Task: estimate the r²SCAN+rVV10 with HSE06 band edges result for a substitutional fluorine impurity at the tellurium site (FTe) in rhombohedral germanium(II) telluride (at the defect's most favorable μ limit).
Answer: defect formation energy with EF halfway between the VBM and CBM 1.61 eV